Computed values

Compound & Symmetry & System & Theory & Conduction band minimum below the vacuum level [eV] \\
\hline
HfZrTi2O8 & Imm2 & (100) surface, 10.1 Å film & DFT-PBE & 5.38 \\